Calculations on the initial uptake of Mo(C6H6)2 after the inhibitor (dimethylamino)trimethylsilane (100 Pa; a layer with a one-molecule gap in each cell wherever it stays) on bare TiN(100) surface versus an amorphous SiO$_2$ surface with 4.1 OH per nm² (under 10 Pa of precursor) with transition-state theory on optB88-vdW//r2SCAN+rVV10 (no better than guessing on published processes) (remark: r2SCAN+rVV10 missed its lab check on sticking probabilities; first steps on ideal surfaces, not a film's selectivity; one patch of a glass that a learned potential made; the slab has a lower form; this approach missed its lab check on selectivity; uptake on SiO2 is rough) yield a decades of uptake selectivity, TiN(100) over SiO$_2$, at 150 °C of 11.1.